Computed values

When 6H-PbI2 [P3m1] is calculated with a thermal average over PBEsol's bands (fitted to HSE06's, with spin-orbit coupling), the m*_cond (electrons, HSE06 bands) is 0.389 m0.